a-InGaZnO₄ (low density, 5.24 g/cc), Ga atom (bonded to 4 O; 3.08 Å from the defect) at an O vacancy holding one H (charge +1; as H on metal; the missing O was bonded to 1 In and 2 Zn; nearest metals Zn at 1.8 Å, In at 2.2 Å, Zn at 2.9 Å, Ga at 3.1 Å and Ga at 3.2 Å) by HSE06 on r2SCAN geometries (remark: such values missed their lab check; a learned potential made the glass) => nuclear quadrupole coupling constant C_Q of ⁷¹Ga 13.7 MHz
amorphous indium gallium zinc oxide with an atomic ratio of In:Ga:Zn = 1:3:2, Ga atom (bonded to 5 O; to 4 O without the defect; 2.54 Å from the defect) at interstitial H (charge +1; as a hydroxyl; nearest metals Ga at 2.5 Å, Zn at 2.7 Å, In at 2.8 Å, Ga at 3.4 Å and Ga at 3.4 Å) by HSE06 on r2SCAN geometries (remark: such values missed their lab check; a learned potential made the glass) => nuclear quadrupole coupling constant C_Q of ⁷¹Ga -5.5 MHz
a-InGaO (In:Ga = 1:1), Ga atom (bonded to 5 O; 3.76 Å from the defect) at interstitial H (charge -1; as H on metal; nearest metals Ga at 1.6 Å, In at 1.8 Å, Ga at 3.3 Å, In at 3.3 Å and In at 3.5 Å) by LAK on r2SCAN geometries (remark: such values missed their lab check; a learned potential made the glass; usually not the lowest form at this charge; includes a lasting rearrangement of the glass) => nuclear quadrupole coupling constant C_Q of ⁷¹Ga -20.2 MHz
amorphous indium gallium zinc oxide with an atomic ratio of In:Ga:Zn = 2:1:1, Ga atom (bonded to 4 O; 2.61 Å from the defect) at interstitial H (charge +1; as a hydroxyl; nearest metals In at 2.6 Å, Ga at 2.6 Å, In at 2.7 Å, Ga at 2.8 Å and In at 2.8 Å) by DFT (r2SCAN) (remark: such values missed their lab check; a learned potential made the glass; the sign means little, as η is near 1) => nuclear quadrupole coupling constant C_Q of ⁷¹Ga -19.3 MHz, asymmetry parameter of the nuclear quadrupole interaction 0.93
amorphous In-Ga-Zn oxide (In:Ga:Zn = 1:1:2), Ga atom (bonded to 4 O at 1.83 to 1.88 Å), defect-free, quenched sample 3 by HSE06 on r2SCAN geometries (remark: such values missed their lab check; a learned potential made the glass) => nuclear quadrupole coupling constant C_Q of ⁷¹Ga 10.3 MHz
amorphous In-Ga-Zn oxide (In:Ga:Zn = 2:1:2), Ga atom (bonded to 4 O at 1.82 to 1.88 Å) (the higher in coupling of 2 such), defect-free, quenched sample 1 by LAK on r2SCAN geometries (remark: such values missed their lab check; a learned potential made the glass) => nuclear quadrupole coupling constant C_Q of ⁷¹Ga -11.6 MHz
non-crystalline Ga₂O₃, Ga atom (bonded to 4 O; 3.88 Å from the defect) at an O vacancy (charge 0; the missing O was bonded to 3 Ga; nearest metals Ga at 1.3 Å, Ga at 1.7 Å, Ga at 2.4 Å, Ga at 3.3 Å and Ga at 3.7 Å) by DFT (r2SCAN) (remark: such values missed their lab check; a learned potential made the glass) => nuclear quadrupole coupling constant C_Q of ⁷¹Ga 21.1 MHz, asymmetry parameter of the nuclear quadrupole interaction 0.67